1. amorphous HfO₂ surface bearing 6.7 OH groups per nm², reaction C8H17S* + H* → OctSH at a full inhibitor layer of 1-octanethiol (bound by OctSH + OH* → C8H17S* + H2O; 4.2 per nm²), lateral cell area: 1.19 nm²: optB88-vdW//r2SCAN+rVV10 (remark: r2SCAN+rVV10 missed its lab check on layers' densities and losses; one patch of a glass that a learned potential made) activation barrier 0.61 eV, reaction energy (to the adsorbed products) -0.34 eV, reaction energy (to the separated products) 1.56 eV, desorption energy of the gaseous product 1.90 eV
2. Si(100)(2×1) saturated with one OH/H pair per dimer (all OH on one side of the row), reaction O-H* + HfCp(NMe2)3 → O-Hf(NMe2)3* + CpH (HfCp(NMe2)3 = (cyclopentadienyl)tris(dimethylamido)hafnium), lateral cell area: 1.18 nm²: rev-vdW-DF2//r2SCAN+rVV10 (remark: r2SCAN+rVV10 missed its lab check on barriers; a higher saddle may lie on the way; a lower path may exist) activation barrier (from the adsorbed state) 0.96 eV, transition-state energy (relative to the separated reactants) 0.08 eV